crystal, symmetry, system, theory, result
Ti3Rh2Cu2Al, Pmm2, under biaxial strain of +1.6% in the (001) plane, DFT-r2SCAN, longest Ti–X distance (X = first-shell neighbor) 3.146 angstrom; strain perpendicular to the (001) plane -2.352 %
TiVGe4, F222, -, DFT-r2SCAN, longest Ti–X distance (X = first-shell neighbor) 2.849 angstrom
TiW2Al6, C222, P = 9 GPa, DFT-r2SCAN, longest Ti–X distance (X = first-shell neighbor) 2.780 angstrom; dilatation ΔV/V -5.363 %
TiNbSi4, C2/m, +3% biaxial strain in the (001) plane, DFT-r2SCAN, longest Ti–X distance (X = first-shell neighbor) 2.952 angstrom; strain perpendicular to the (001) plane -1.772 %
ZrTiPd2Si4, Pm, under biaxial strain of -0.75% in the (001) plane, DFT-r2SCAN, longest Ti–X distance (X = first-shell neighbor) 2.934 angstrom; strain perpendicular to the (001) plane 1.372 %
Ti2WAl2, C2/m, +2.4% biaxial strain in the (001) plane, DFT-r2SCAN, longest Ti–X distance (X = first-shell neighbor) 3.341 angstrom; strain perpendicular to the (001) plane -1.430 %
Ti4PtNiAl6, Imm2, +1% biaxial strain in the (001) plane, DFT-r2SCAN, longest Ti–X distance (X = first-shell neighbor) 2.944 angstrom; strain perpendicular to the (001) plane -0.872 %
TiCu2, Cmcm, -0.75% uniaxial strain parallel to [001], DFT-r2SCAN, longest Ti–X distance (X = first-shell neighbor) 2.895 angstrom; average strain perpendicular to the loading direction 0.169 %
Ti2W3Ni, C2, P = 2 GPa, DFT-r2SCAN, longest Ti–X distance (X = first-shell neighbor) 3.029 angstrom; dilatation ΔV/V -0.918 %
TiMoGe, Pnma, at 7.5 GPa, DFT-r2SCAN, longest Ti–X distance (X = first-shell neighbor) 3.013 angstrom; dilatation ΔV/V -3.707 %
Ti2NbMoSe8, Cm, +0.5% biaxial strain in the (100) plane, rVV10, longest Ti–X distance (X = first-shell neighbor) 2.644 angstrom; strain perpendicular to the (100) plane -0.369 %
Ti8CdCu3, C2/m, +1.2% uniaxial strain parallel to [001], DFT-r2SCAN, longest Ti–X distance (X = first-shell neighbor) 3.020 angstrom; average strain perpendicular to the loading direction -0.471 %